V3W [Fm-3m], (110) surface, 4.3 Å film; r2SCAN+SOC; mean density of states in a window of roughly ±0.2 eV centred on EF 1.494 states/eV per atom